Calculated properties

crystal & symmetry & theory & lattice parameter a [Å] & lattice constant c [Å] \\
\hline
ordered CdS$_{0.25}$Te$_{0.75}$ & P$\bar{4}$m2, #115 & r2SCAN meta-GGA & 4.533 & 12.66 \\